DFT results

* bare (111)-oriented copper surface, ordered monolayer of the carboxylic acid C12H22O2 (R-COOH → RCOO* + ½ H2, R = undec-10-enyl), 5.21 molecules per nm², 2 per cell: rev-vdW-DF2 (remark: not checked against measurements) grafting energy per molecule from the vapour onto the ungrafted surface (favourable when negative) -1.41 eV, grafting energy per unit area from the vapour onto the ungrafted surface (negative = favourable) -7.3 eV/nm², work function of the bare surface 5.07 eV
* bare (0001)-oriented α-Al₂O₃ substrate, ordered monolayer of the thiol C12H10S (R-SH → RS* + H*, R = biphenyl-4-yl, H* on a surface anion), 3.41 molecules per nm², 2 per cell: BEEF-vdW on rev-vdW-DF2 geometries (remark: not checked against measurements) grafting energy per molecule from the vapour onto the ungrafted surface (favourable when negative) -1.56 eV
* bare (110)-oriented tungsten surface, ordered monolayer of the phosphonic acid C11H25O4P (R-PO(OH)2 → RPO3H* + ½ H2, R = 11-hydroxyundecyl), 4.04 molecules per nm², 2 per cell: r²SCAN+rVV10 on rev-vdW-DF2 geometries (remark: not checked against measurements) grafting energy per molecule from the vapour onto the ungrafted surface (favourable when negative) -3.84 eV, work function of the bare surface 5.02 eV
* bare Mo(110), ordered monolayer of the sulfonic acid C4H10O3S (R-SO3H → RSO3* + ½ H2, R = butyl), 4.77 molecules per nm², 1 per cell: BEEF-vdW on rev-vdW-DF2 geometries (remark: not checked against measurements) grafting energy per molecule from the vapour onto the ungrafted surface (favourable when negative) -2.29 eV, work function of the bare surface 4.79 eV